NaTiAlTaO6 (space group R3) | HSE06 | computed band gap 2.16 eV
GeSi<sub>5</sub>C<sub>5</sub>Sn (space group P3), carbon-site arsenic (As<sub>C</sub>) (site 2 of 3), 1 in 30 | r2SCAN | lattice constant a 5.711 Å | lattice constant c 5.474 Å | mean distance from the doped site to its 4 nearest neighbours 2.267 Å | change in volume per atom 2.200 %
NiHfAs<sub>2</sub> (space group P4/nmm) | r2SCAN-L | density of states within about 0.2 eV of the Fermi level 0.518 states/eV per atom
Cd2Zn2Se3Te (space group R3m) | vdW-DF3-opt2 (remark: doubtful: it includes the strain energy of another functional's geometry) | formation energy -0.53 eV/atom
wurtzite InP (space group P63mc), Li substituting for In, 1 in 18 | PBEsol (remark: doubtful) | substitution energy 1.43 eV
Sb<sub>2</sub>H<sub>8</sub>IBr (space group P4mm) | vdW-DF3-opt2 | bulk modulus 19 GPa
IrRuPtNiSi<sub>4</sub> (space group Ima2) | PBEsol | formation energy -0.60 eV/atom
LuB<sub>2</sub>C (space group Pbam), neutral antisite carbon on the boron sublattice (C<sub>B</sub>) (next to 2 B and 1 C), 32-atom cell | r2SCAN+SOC | density of states within about 0.4 eV of the Fermi level 0.177 states/eV per atom
Mn<sub>2</sub>FeCo (space group R3m) | r2SCAN (remark: doubtful) | lowest optical phonon at the zone centre (negative if imaginary) 75.68 cm⁻¹
V<sub>3</sub>Cu<sub>2</sub> (space group I4/mmm), copper-site nickel (Ni<sub>Cu</sub>), 1 in 10 | PBEsol | substitution energy -0.46 eV
BiSeI (space group Pnma), (010) surface plane, 6.3 Å film | r2SCAN | surface energy 0.37 J/m2
orthorhombic BeSiN<sub>2</sub> (space group Pna2<sub>1</sub>), beryllium-site tellurium (Te<sub>Be</sub>), 1 in 8 | HSE06 | computed widest gap near the Fermi level 2.131 eV | computed gap between filled and empty levels 2.131 eV